{"formula": "gaseous Hdmamp", "case": "name: 1-dimethylamino-2-methyl-2-propanol", "xc": "ωB97X-D3(BJ)", "internuclear distance of the C–O bond [angstrom]": 1.429, "internuclear distance of the O–H bond [angstrom]": 0.970}